formula & case & theory & remark & (+1/0) charge transition level above the VBM of orthorhombic Hf$_{0.5}$Zr$_{0.5}$O$_2$ [eV] & (0/-1) charge transition level above the VBM of orthorhombic Hf$_{0.5}$Zr$_{0.5}$O$_2$ [eV] & (-1/-2) charge transition level above the VBM of orthorhombic Hf$_{0.5}$Zr$_{0.5}$O$_2$ [eV] \\
\hline
an O vacancy near the interface of orthorhombic Hf0.5Zr0.5O2(100) on amorphous SiO2 & 3.0 Å into the orthorhombic Hf0.5Zr0.5O2 from interface 1 & HISS & one site in one model; the same calculation in HSE06 missed its lab check & 4.85 & 5.81 & 6.08 \\